Computed values

amorphous Ga-Zn mixed oxide with a molar Ga-to-Zn ratio of 1:2, Zn atom (bonded to 4 O at 1.89 to 2.15 Å), no defects, quench #7 | LAK on r2SCAN geometries (remark: such values missed their lab check; a learned potential made the glass) | C_Q(⁶⁷Zn) 27.7 MHz
amorphous In-Zn oxide (In:Zn = 1:5), Zn atom (bonded to 3 O; to 4 O without the defect; 1.82 Å from the defect) at an O vacancy holding one H (charge -1; as H on metal; the missing O was bonded to 2 In and 1 Zn; nearest metals In at 1.7 Å, Zn at 1.8 Å, In at 2.6 Å, Zn at 2.8 Å and In at 3.0 Å) | HSE06 on r2SCAN geometries (remark: such values missed their lab check; a learned potential made the glass; it may ionize in a larger cell; metals trap two of the electrons, and in HSE06 such forms are almost never as stable as charge +1) | C_Q(⁶⁷Zn) -13.1 MHz